Calculated properties

With GW (G0W0 from r2SCAN), we obtain for Ge2SeO3 in P21 a calculated electronic band gap of 4.7 eV. With r2SCAN meta-GGA, we obtain for the AlCuCa (100) surface in Pnma, #62 (3.5 Å film) a calculated electronic band gap of 0.0 eV.